First-principles data

clean Mo(110), ordered monolayer of the alkyne C10H18 (R-C≡CH → RCC* + ½ H2, R = octyl), surface density 3.58 molecules per nm², 1 in each cell; BEEF-vdW on rev-vdW-DF2 geometries (remark: this kind of calculation missed its lab check; such changes were mostly too negative); change in work function after coating (Δφ): -0.74 eV